Computed values

compound; symmetry; case; theory; remark; result
Ba₂SrTi₃O₉; No. 8; +1.5% biaxial strain in the (001) plane; GGA-PBEsol; -; "maximum distance from Ba to its first-shell neighbors 2.956 Å; ε⊥ (normal to the (001) plane) -1.127 %"
BaPbTi₂O₆; No. 38; -; GGA-PBEsol; -; maximum distance from Ba to its first-shell neighbors 2.922 Å
Ba₂OI₂; No. 65; +1% uniaxial strain along [010]; GGA-PBE; -; "maximum distance from Ba to its first-shell neighbors 2.627 Å; mean transverse normal strain -0.280 %"
perovskite barium zirconium sulfide; -; -; GGA-PBE; -; maximum distance from Ba to its first-shell neighbors 3.442 Å
Ba3Cd2Sb4; C2/m; +2% uniaxial strain along [010]; GGA-PBE; doubtful; maximum distance from Ba to its first-shell neighbors 3.852 Å
barium chloride (BaCl₂); No. 62; -; GGA-PBEsol; -; maximum distance from Ba to its first-shell neighbors 3.521 Å
orthorhombic perovskite barium titanate; -; +2% biaxial strain in the (001) plane; GGA-PBEsol; -; "maximum distance from Ba to its first-shell neighbors 2.889 Å; ε⊥ (normal to the (001) plane) -0.957 %"
BaTeF₆; No. 43; +1% uniaxial strain along [010]; r²SCAN; -; "maximum distance from Ba to its first-shell neighbors 3.106 Å; mean transverse normal strain -0.223 %"
BaH2; Pnma; -; GGA-PBEsol; -; maximum distance from Ba to its first-shell neighbors 2.934 Å
CsBaI3; Pnma; -1.5% uniaxial strain along [001]; r²SCAN; -; "maximum distance from Ba to its first-shell neighbors 3.719 Å; mean transverse normal strain 0.451 %"
Ba₂Ge; No. 62; +2% uniaxial strain along [100]; GGA-PBE; -; "maximum distance from Ba to its first-shell neighbors 3.694 Å; mean transverse normal strain -0.545 %"
Ba₂LaNbO₆; No. 12; +1.5% uniaxial strain along [001]; GGA-PBE; -; "maximum distance from Ba to its first-shell neighbors 2.874 Å; mean transverse normal strain -0.494 %"
BaCd2S3; Cmmm; at 4 GPa; GGA-PBEsol; -; "maximum distance from Ba to its first-shell neighbors 3.203 Å; volumetric change -9.434 %"
Ba₄BiAs; No. 63; -; GGA-PBE; -; maximum distance from Ba to its first-shell neighbors 4.373 Å
CsBaSb₄; No. 6; +1% biaxial strain in the (100) plane; GGA-PBE; -; "maximum distance from Ba to its first-shell neighbors 4.359 Å; ε⊥ (normal to the (100) plane) -0.790 %"
BST50 (BaSrTi₂O₆); No. 8; -1.6% biaxial strain in the (010) plane; GGA-PBEsol; -; "maximum distance from Ba to its first-shell neighbors 2.834 Å; ε⊥ (normal to the (010) plane) 0.877 %"